1. FeSe₂O₅ (Pbcn): r²SCAN+U largest spin moment within a sphere 3.50 μB, mean spin splitting in the top 1 eV of filled states 0.016 eV, mean spin splitting in the bottom 1 eV of empty states 0.032 eV, best other order less best altermagnet 0.7 meV per magnetic atom
2. HfZr₂Fe₄As₄ (Pm): r2SCAN largest spin moment within a sphere 2.63 μB
3. CuMg14CoO16 (Pmmm): r²SCAN+U largest spin moment within a sphere 2.58 μB
4. Y₂Co₂Ga₃ (C2/m): r2SCAN largest spin moment within a sphere 0.96 μB
5. Zr₅Mn₄Cu (P4/mmm): r2SCAN largest spin moment within a sphere 3.70 μB
6. V3Au (Cmmm): r2SCAN largest spin moment within a sphere 1.12 μB
7. FrMn₂P₆O₁₈ (C2/m): r²SCAN+U largest spin moment within a sphere 3.85 μB, best other order less best altermagnet -67 meV per magnetic atom
8. NbFePd₄ (Pmmm): r2SCAN largest spin moment within a sphere 3.42 μB
9. Cs₅Am₂S₄ICl₈ (Immm): r²SCAN+rVV10 largest spin moment within a sphere 5.56 μB
10. ZrMn₅Al₇ (Cm): r2SCAN largest spin moment within a sphere 3.03 μB
11. CoRh₂Ga₃ (P4/mmm): r2SCAN largest spin moment within a sphere 1.07 μB
12. BaFeIrAs₂ (I-4m2): r2SCAN largest spin moment within a sphere 2.87 μB
13. Ba₂ZnRhO₆ (Fm-3m): r2SCAN largest spin moment within a sphere 1.21 μB
14. AgCoF4 (P21/c): r²SCAN+U largest spin moment within a sphere 3.03 μB, mean spin splitting in the top 1 eV of filled states 0.048 eV, mean spin splitting in the bottom 1 eV of empty states 0.033 eV, best other order less best altermagnet 0.7 meV per magnetic atom
15. La₇ZnP₂ (Pmc2₁): r²SCAN+rVV10 largest spin moment within a sphere 0.20 μB
16. CaPtGeO6 (P-31c): r2SCAN largest spin moment within a sphere 0.48 μB
17. Na₃Ni₂OsO₆ (C2/m): r²SCAN+U largest spin moment within a sphere 1.66 μB
18. Y₄ZnAl (P4/mmm): r2SCAN largest spin moment within a sphere 0.15 μB
19. Sr₂CoIrO₆ (P-1): r²SCAN+U largest spin moment within a sphere 2.64 μB, best other order less best altermagnet -6.4 meV per magnetic atom
20. Ti₅AlSn₃ (P6₃/mcm): r2SCAN largest spin moment within a sphere 0.61 μB
21. La2CoSn2 (C2/m): r2SCAN largest spin moment within a sphere 1.73 μB
22. PtO₂(O₂) (C2/m): r²SCAN+rVV10 largest spin moment within a sphere 0.56 μB
23. CoNiCuGe (F-43m): r2SCAN largest spin moment within a sphere 1.41 μB
24. RbCu₂ThCl₈ (P-1): r²SCAN+U+rVV10 largest spin moment within a sphere 0.31 μB